Computed values

Q: What does TM give for Ta3NbSe8 (space group R3m) (remark: doubtful: it includes the strain energy of another functional's geometry)?
A: The alloy formation enthalpy from the R3m parent compounds TaSe2 and NbSe2 is -1.008 meV/atom.